Calculated properties

| Compound | Symmetry | Case | Functional | Remark | Result |
|---|---|---|---|---|---|
| PdLaGe$_{2}$Si(100) slab | I4mm, No. 107 | 4.4 Å film | r2SCAN+D3(BJ)-ATM | doubtful | density of states within about 0.2 eV of the Fermi energy 0.466 states/eV per atom |
| In$_{3}$Sc$_{2}$YN$_{6}$ | Pmm2, No. 25 | Zn substitutional on In (Zn$_{\mathrm{In}}$) (site 1 of 3), 1 in 6 | optB86b-vdW | doubtful: it includes the strain energy of another functional's geometry | substitutional energy 1.0 eV |
| VHf$_{2}$S$_{6}$ | R-3, No. 148 | - | rVV10 | - | cell volume per atom 21 Å^3/atom |
| monoclinic MnCoLa$_{2}$O$_{6}$(010) slab | - | 8.1 Å film | HSE06 | - | theoretical E$_{gap}$ 2.1 eV |
| In$_{5}$ZnCa | P4/mmm, No. 123 | Hf substitutional on Ca (Hf$_{\mathrm{Ca}}$), 1 in 4 | r2SCAN | - | substitutional energy 1.6 eV |
| Hg$_{2}$Rb$_{4}$O(110) slab | C2/m, No. 12 | 12.4 Å film | r2SCAN | - | avg. NN distance r$_{NN}$ 2.729 angstrom; extent of the slab's atomic coordinates along the surface normal 10.98 angstrom; shortest interatomic distance d$_{min}$ 2.581 angstrom |
| SnNi$_{2}$Sb | Pbcm, No. 57 | - | r2SCAN | - | a-axis length 7.920 angstrom; b 6.802 angstrom; c lattice constant 5.048 angstrom; mass density 8.739 g/cc; avg. NN distance r$_{NN}$ 2.556 angstrom; shortest interatomic distance d$_{min}$ 2.524 angstrom |
| HK₃OS₄W | Pmn2₁ | S-site I (IS) (site 2 of 3), 1 of 16 replaced | PBE0 | doubtful | theoretical largest gap near E$_{F}$ 2.280 eV |
| Pd5Ag | P4/mmm | (101) surface, 10.7 Å film | r2SCAN | - | theoretical E$_{gap}$ 0.0 eV |
| HgScRbF$_{6}$ | P312, No. 149 | O substitutional on F (O$_{\mathrm{F}}$), 16.7% O | GW (G0W0 from HSE06) | - | theoretical largest gap near E$_{F}$ 5.610 eV; theoretical energy gap between occupied and unoccupied states 5.610 eV |
| Mn$_{2}$NbS$_{6}$ | C2/m, No. 12 | isolated sheet, 1 layer | HSE06+D3(BJ) | - | theoretical E$_{gap}$ 0.0 eV |
| Co$_{3}$Si | P6$_{3}$/mmc, No. 194 | Mg substitutional on Si (Mg$_{\mathrm{Si}}$), 1 in 6 | r2SCAN | - | a-axis length 4.937 angstrom; c lattice constant 4.100 angstrom; mean dopant–neighbour distance over the 12 closest atoms 2.542 angstrom; change in cell volume per atom 6.793 % |